Computed values

| compound | space group | functional | Debye temperature from elastic constants [K] |
|---|---|---|---|
| Li2SiSe3 | Cmc2_1, No. 36 | PET-OMAD-S (machine-learned potential) | 224.0 |